## the reaction Ta(CH3O)5(NH2)* → Ta(CH3O)4(NH2)* + CH3O* on N-terminated ε-TaN(10-11)
harmonic transition-state theory on rev-vdW-DF2 results
remark: this method missed its lab check on barriers; a bond is so stretched that an adsorbate may be little more than its pieces; an earlier saddle may be higher; no saddle was found on the path
log10(k_rev/s⁻¹) at 300 °C, per site at unit coverages: -7.3

## dissociation step H2O2(ad) → 2 OH(ad) on Mo(110) initially covered with 2.3 × 10¹⁴ acac per cm², 1.75 nm² cell, acac: acetylacetonate
harmonic transition-state theory on RPBE//rev-vdW-DF2 results
remark: the layer rearranges into a lower form than its reference; the layer has a lower arrangement that the search missed; no saddle, as the path falls straight to the products; may be too fast, as any rise to the separated fragments isn't counted; a reactant or product has no intact minimum
log10(k_rev/s⁻¹) at 300 °C, per site at unit coverages: -26.3

## the reaction TiCp2* + H* → Ti(Cp)* + CpH* on Si-terminated TiSi(210) (axes b < c < a)
harmonic transition-state theory on rev-vdW-DF2 results
remark: this method missed its lab check on barriers; the path may rise further; only an estimate, as no saddle converged
log10(k_rev/s⁻¹) at 300 °C, per site at unit coverages: 3.8

## the reaction Ir(cyclo[C(CH2)CHCHCHCH])* → Ir* + cyclo[C(CH2)CHCHCHCH]* on Ir(100)
harmonic transition-state theory on RPBE//rev-vdW-DF2 results
log10(k_rev/s⁻¹) at 300 °C, per site at unit coverages: -0.5

## CNH2(ads) → NH2(ads) + C(ads) on the mixed Al/Cu-terminated θ-CuAl2(101) surface
harmonic transition-state theory on optB88-vdW//rev-vdW-DF2 results
remark: the same calculation in rev-vdW-DF2 missed its lab check on barriers; the surface itself rearranges
log10(k_rev/s⁻¹) at 300 °C, per site at unit coverages: 0.2

## Si3H8* dissociation into SiH3SiHSiH3* and H* on Si-terminated TaSi2(10-12) with 7.9 preadsorbed Br atoms per nm², simulation cell of 1.53 nm² in the surface plane
harmonic transition-state theory on r2SCAN+rVV10//rev-vdW-DF2 results
remark: the same calculation in rev-vdW-DF2 missed its lab check on clean surfaces' barriers; the surface itself rearranges; an adsorbed state may be short-lived; the layer has a lower arrangement that the search missed; the layer rearranges into a higher form than its reference, and a lower one may exist; may include a further rebuilding of the surface; only an estimate, as no saddle converged
log10(k_rev/s⁻¹) at 300 °C, per site at unit coverages: 2.8

## surface reaction SiBrI3* → SiBrI2* + I* over ZrSi2(021), Si-terminated, axes c < a < b
harmonic transition-state theory on RPBE//rev-vdW-DF2 results
remark: no saddle, as the path falls straight to the products
log10(k_rev/s⁻¹) at 300 °C, per site at unit coverages: -0.9
log10 of the reactive sticking coefficient at 300 °C: -9.3

## Al(CH3)I* → Al(CH3)* + I* on Cu(111)
harmonic transition-state theory on rev-vdW-DF2 results
remark: this method missed its lab check on barriers
log10(k_rev/s⁻¹) at 300 °C, per site at unit coverages: 11.2

## SiH3CH3* → SiH2CH3* + H* step on a NiSi(111) slab with Ni/Si termination and 0.6 iPr-dad per nm² already adsorbed, 1.54 nm² cell, iPr-dad: 1,4-diisopropyl-1,4-diazabutadiene
harmonic transition-state theory on r2SCAN+rVV10//rev-vdW-DF2 results
remark: the same calculation in rev-vdW-DF2 missed its lab check on clean surfaces' barriers; the saddle is mainly another motion than the bond's breaking
log10(k_rev/s⁻¹) at 300 °C, per site at unit coverages: -1.4
log10 of the unblocked reaction probability per gas-surface encounter at 300 °C (no blocking by the layer): -1.5

## reaction Ni(tmeda)(C2H5)Cl* + H* → Ni(tmeda)Cl* + C2H6* on Al-terminated NiAl(100), tmeda: tetramethylethylenediamine
harmonic transition-state theory on optB88-vdW//rev-vdW-DF2 results
remark: the same calculation in rev-vdW-DF2 missed its lab check on barriers; an earlier saddle may be higher
log10(k_rev/s⁻¹) at 300 °C, per site at unit coverages: -4.1

## the reaction ScBr* + H* → Sc* + HBr* on Sc/Si-terminated ScSi(010) (axes c < a < b)
harmonic transition-state theory on optB88-vdW//rev-vdW-DF2 results
remark: the same calculation in rev-vdW-DF2 missed its lab check on barriers; the path's real top is probably higher; only an estimate, as no saddle converged
log10(k_rev/s⁻¹) at 300 °C, per site at unit coverages: 13.1

## the reaction AlH(CH3)2* → AlH(CH3)* + CH3* on Al/Rh-terminated RhAl(110) precovered with 5.9 Cl per nm², 1.01 nm² cell
harmonic transition-state theory on r2SCAN+rVV10//rev-vdW-DF2 results
remark: the same calculation in rev-vdW-DF2 missed its lab check on clean surfaces' barriers; the layer rearranges into a higher form than its reference, and a lower one may exist; no saddle, and the path may rise further
log10(k_rev/s⁻¹) at 300 °C, per site at unit coverages: 8.4
log10 of the unblocked reaction probability per gas-surface encounter at 300 °C (no blocking by the layer): 0.0

## reaction TiCl* → Ti* + Cl* on Al-terminated Al3Ti(110) precovered with 5.7 Al(CH3) per nm², simulation cell of 1.4 nm² in the surface plane
harmonic transition-state theory on RPBE//rev-vdW-DF2 results
remark: the layer rearranges into a lower form than its reference; an adsorbed state may be short-lived; the layer has a lower arrangement that the search missed; the search may have missed a lower arrangement of the layer; no saddle, and the path may rise further
log10(k_rev/s⁻¹) at 300 °C, per site at unit coverages: 6.9

## reaction Ti(CH3CH(CH3)O)(NH3)* → Ti(CH3CH(CH3)OH)(NH2)* on N/Ti-terminated TiN(100)
harmonic transition-state theory on r2SCAN+rVV10//rev-vdW-DF2 results
remark: the same calculation in rev-vdW-DF2 missed its lab check on barriers
log10(k_−1/s⁻¹), reverse step, T = 300 °C: 10.5

## surface reaction CO2* → CO* + O* over Al-terminated RuAl(100) with a preadsorbed CO density of 11.2 per nm², simulation cell of 1.07 nm² in the surface plane
harmonic transition-state theory on rev-vdW-DF2 results
remark: this method missed its lab check on clean surfaces' barriers; the layer rearranges into a higher form than its reference, and a lower one may exist
log10(k_rev/s⁻¹) at 300 °C, per site at unit coverages: 8.9
log10 of the unblocked reaction probability per gas-surface encounter at 300 °C (no blocking by the layer): -10.2

## reaction Ru(CH3)Cp(CO)2* → Ru(cyclo[CCHCHCHCH])(CH3)(CO)2* + H* on Ru(0001)
harmonic transition-state theory on RPBE//rev-vdW-DF2 results
remark: a ligand is bound by another atom than usual; an adsorbate's ring lies on the surface, and has nearly left its metal; it probably has a faster way to split
log10(k_rev/s⁻¹) at 300 °C, per site at unit coverages: -1.2